Simulation summary

Pb2Mn2O5 in Pnma / HSE06 / theoretical Eg (direct) 1.74 eV / theoretical band-gap energy (incl. SOC) 1.74 eV
La2Pt3ZnAl4 in P-4m2 / r²SCAN / electronic DOS at the Fermi energy 0.70 per eV per atom